Crystal & Symmetry & Functional & Cell volume per atom [Å^3/atom] \\
\hline
PPdRu & F$\bar{4}$3m & r²SCAN & 14 \\